LDA gives Mg2LaBiO6 in R-3 a calculated band gap of 2.2 eV.

SCAN gives Be2Au in Fd-3m a formation energy from the elements of -0.3 eV atom⁻¹.